r2SCAN meta-GGA run on MoGeO₄ [Pmmm, orthorhombic] finished: net magnetization = 0.2 μB/atom
TASK run on ScCr2Si2 [I4/mmm] (remark: not the ground state; doubtful) finished: net magnetization = 1.2 μB/atom
r2SCAN meta-GGA run on Fe-Sn-Cd compound Fe₃SnCd₂ [P4/mmm, tetragonal], constrained to the Fe₃GaCd₂ lattice finished: net magnetization = 1.3 μB/atom
PBE+U run on Gd-Au-Zn-Al compound GdAu₂ZnAl [Cmme, orthorhombic] finished: net magnetization = 0.0 μB/atom
TM run on Cr-Pt-Au compound CrPt₄Au₃ [I4/mmm, tetragonal] finished: net magnetization = 0.4 μB/atom
mBEEF run on CrSO₄ [C2/c, monoclinic] finished: net magnetization = 0.7 μB/atom
PBEsol+SOC run on Y₂MnZrS₆ (yttrium manganese zirconium sulfide) [R3, rhombohedral], ↑↑↓ finished: net magnetization = 0.2 μB/atom
LDA+U run on CdCl2-type CoCl2 [R-3m] finished: net magnetization = 1.0 μB/atom
PBEsol+SOC run on OsNiF6 [R-3] finished: net magnetization = 0.5 μB/atom
r2SCAN meta-GGA run on Ce-Pt-Zn compound CePt₂Zn₃ [P6/mmm, hexagonal], under biaxial strain of -1% in the (0001) plane finished: net magnetization = 0.2 μB/atom
WC run on Cu₂MnSiS₃Se [Cm, monoclinic], at a pressure of 2.5 GPa finished: net magnetization = 0.6 μB/atom
WC run on Ti-Os-Fe-Al compound TiOsFeAl [F4̄3m, cubic] finished: net magnetization = 0.2 μB/atom
r2SCAN meta-GGA run on Ru-Co-Ni compound Ru₃Co₃Ni [I4mm, tetragonal], under biaxial strain of -3% in the (001) plane finished: net magnetization = 1.1 μB/atom
DFT (PBEsol) run on NiPtAgCuTi₄ [Pmm2, orthorhombic] finished: net magnetization = 0.0 μB/atom
HSE06 hybrid DFT run on Ba3FeTa2O9 [P-3m1], -3% biaxial strain in the (0001) plane finished: net magnetization = 0.3 μB/atom
HSE06 hybrid DFT run on MnS (manganese monosulfide) [P4₂/mnm, tetragonal] finished: net magnetization = 0.0 μB/atom
DFT (PBEsol) run on Co-Cu-Al compound Co₅CuAl₄ [P4/mmm, tetragonal] finished: net magnetization = 0.1 μB/atom
DFT (PBEsol) run on UFe2Ge2 [I4/mmm], +1% uniaxial strain along [001] (remark: doubtful) finished: net magnetization = 0.2 μB/atom
DFT (PBEsol) run on SmIr₃B (samarium iridium boride) [Pm3̄m, cubic], under biaxial strain of -0.75% in the (001) plane finished: net magnetization = 1.0 μB/atom
LDA+U run on Dy-Cu-Ga compound Dy₂CuGa [P4/mmm, tetragonal], -1.5% [001] uniaxial strain (remark: not the ground state) finished: net magnetization = 2.6 μB/atom
r2SCAN meta-GGA run on Ba₂RuZnO₆ (barium ruthenium zinc oxide) [Fm3̄m, cubic] (remark: not the ground state) finished: net magnetization = 0.2 μB/atom
DFT (PBEsol) run on CeSeF [P4/nmm] finished: net magnetization = 0.3 μB/atom
DFT (PBEsol) run on PrTiGe (praseodymium titanium germanide) [P4/nmm, tetragonal] (remark: doubtful: the cells may be in different spin or electronic states, so their differences needn't come from the stated change) finished: net magnetization = 0.8 μB/atom
DFT (PBEsol) run on CaCoS₂O₈ [C2/m, monoclinic], moments aligned in the same direction finished: net magnetization = 0.2 μB/atom